First-principles data

Sr<sub>2</sub>PdAg (space group P2<sub>1</sub>/m) by r²SCAN+SOC → density of states within about 0.2 eV of the Fermi level 0.466 states/eV per atom
W3MoC4 (space group P-6m2) by r2SCAN meta-GGA → density of states within about 0.2 eV of the Fermi level 0.152 states/eV per atom
ScZnIn<sub>2</sub> (space group Cmcm) by DFT-LDA → density of states within about 0.2 eV of the Fermi level 0.387 states/eV per atom
Nb3Ni2 (space group I4/mmm), (110) surface, 9.0 Å film by r2SCAN meta-GGA → density of states within about 0.2 eV of the Fermi level 1.095 states/eV per atom
Ti<sub>8</sub>Al(001) surface (space group I4/mmm), film 5.9 angstroms in thickness by r2SCAN meta-GGA → density of states within about 0.2 eV of the Fermi level 1.256 states/eV per atom
CaY2Cu6 (space group P6/mmm) by AM05 → density of states within about 0.2 eV of the Fermi level 0.540 states/eV per atom
Sc<sub>4</sub>CP<sub>2</sub>(010) surface (space group Pbam), film 10.3 angstroms in thickness by HSE06 hybrid DFT → density of states within about 0.2 eV of the Fermi level 0.630 states/eV per atom
In(10-10) surface (space group P6<sub>3</sub>/m), film 10.1 angstroms in thickness by r2SCAN meta-GGA → density of states within about 0.2 eV of the Fermi level 0.391 states/eV per atom
Ag<sub>5</sub>BiTe<sub>6</sub>(010) surface (space group C2/m), film 6.2 angstroms in thickness by r²SCAN+SOC → density of states within about 0.2 eV of the Fermi level 0.695 states/eV per atom
MgV<sub>5</sub>Ru<sub>6</sub>(001) surface (space group Immm), film 12.6 angstroms in thickness by r2SCAN meta-GGA → density of states within about 0.2 eV of the Fermi level 0.816 states/eV per atom
PtCu8 (space group I4/mmm), (001) surface, 3.6 Å film by GGA-PBEsol (remark: doubtful) → density of states within about 0.2 eV of the Fermi level 0.319 states/eV per atom
VMo<sub>4</sub>Ge<sub>3</sub>(101) surface (space group I4/mcm), film 8.7 angstroms in thickness by r2SCAN meta-GGA → density of states within about 0.2 eV of the Fermi level 0.678 states/eV per atom
WB<sub>2</sub> (space group R-3m) by HISS+SOC → density of states within about 0.2 eV of the Fermi level 0.066 states/eV per atom
MgIrAgIn(110) surface (space group F-43m), film 6.8 angstroms in thickness by v2-sregTM (remark: doubtful) → density of states within about 0.2 eV of the Fermi level 0.490 states/eV per atom
Ti<sub>4</sub>AlSiN<sub>2</sub> (space group P-6m2) by OFR2 → density of states within about 0.2 eV of the Fermi level 0.457 states/eV per atom
TaAu<sub>5</sub>(010) surface (space group Amm2), film 8.4 angstroms in thickness by BEEF-vdW (remark: doubtful: the cells may differ in a second way, such as a distortion that only some of them made, so their differences needn't come from the stated change) → density of states within about 0.2 eV of the Fermi level 0.488 states/eV per atom
PtVMoSe<sub>6</sub> (space group Cm), freestanding sheet, 1 monolayer by HSE06 hybrid DFT → density of states within about 0.2 eV of the Fermi level 0.231 states/eV per atom
GeSeTe (space group Pmm2), sheet, 1 layer by r²SCAN+D3(BJ) (remark: doubtful) → density of states within about 0.2 eV of the Fermi level 0.237 states/eV per atom
Pt<sub>2</sub>SnBi(11-20) surface (space group P-6m2), film 10.6 angstroms in thickness by r2SCAN meta-GGA (remark: doubtful) → density of states within about 0.2 eV of the Fermi level 0.432 states/eV per atom
SrMgAg, thin (100)-oriented layer, roughly 9 angstroms thick, using the ordered phase's crystallographic axes, outermost silver atoms replaced by mercury by LDA (VWN) (remark: doubtful) → density of states within about 0.2 eV of the Fermi level 0.813 states/eV per atom
MnAu<sub>3</sub>(100) surface (space group I4/mmm), film 4.0 angstroms in thickness by r2SCAN meta-GGA → density of states within about 0.2 eV of the Fermi level 0.346 states/eV per atom, spin polarisation near the Fermi level -1.90 %, largest spin moment on one atom 4.520 μB
Ti<sub>5</sub>In<sub>4</sub>(110) surface (space group I4/mmm), film 7.1 angstroms in thickness by DFT-LDA → density of states within about 0.2 eV of the Fermi level 1.378 states/eV per atom
Ru<sub>3</sub>Pt<sub>2</sub>Ni(11-20) surface (space group P3m1), film 5.4 angstroms in thickness by HISS → density of states within about 0.2 eV of the Fermi level 0.691 states/eV per atom
Ra<sub>2</sub>SrPtO<sub>6</sub>(110) surface (space group Fm-3m), film 12.1 angstroms in thickness by GGA-PBEsol → density of states within about 0.2 eV of the Fermi level 0.995 states/eV per atom
ScIBr (space group P2<sub>1</sub>/m), freestanding sheet, 1 monolayer by r²SCAN+D3(BJ) (remark: doubtful: the cells may differ in a second way, such as a distortion that only some of them made, so their differences needn't come from the stated change) → density of states within about 0.2 eV of the Fermi level 0.751 states/eV per atom
Ba<sub>3</sub>Ag<sub>4</sub>Sn<sub>2</sub> (space group C2/m) by GGA-PBEsol → density of states within about 0.2 eV of the Fermi level 0.701 states/eV per atom
MgPtNiAl(110) surface (space group F-43m), film 17.0 angstroms in thickness by r²SCAN+rVV10 → density of states within about 0.2 eV of the Fermi level 0.500 states/eV per atom
FeCo2 (space group C2/m), (001) surface, 11.9 Å film by HISS → density of states within about 0.2 eV of the Fermi level 0.202 states/eV per atom, spin polarisation near the Fermi level 0.52 %, largest spin moment on one atom 3.263 μB
MgCoAs (space group Pnma), (110) surface, 5.0 Å film by GGA-PBEsol → density of states within about 0.2 eV of the Fermi level 0.677 states/eV per atom, spin polarisation near the Fermi level -25.75 %, largest spin moment on one atom 0.937 μB
ZrNbSe<sub>4</sub> (space group P2/m) by rVV10 → density of states within about 0.2 eV of the Fermi level 0.482 states/eV per atom, shear modulus (Hill average) 25.85 GPa, Young's modulus (Hill average) 63.75 GPa, Poisson's ratio (Hill average) 0.233
Nb<sub>2</sub>Ru<sub>3</sub>In(110) surface (space group P4/mmm), film 9.0 angstroms in thickness by vdW-DF-cx → density of states within about 0.2 eV of the Fermi level 0.554 states/eV per atom
CaAg<sub>3</sub>In(100) surface (space group I4mm), film 4.1 angstroms in thickness by HISS+SOC (remark: doubtful) → density of states within about 0.2 eV of the Fermi level 0.401 states/eV per atom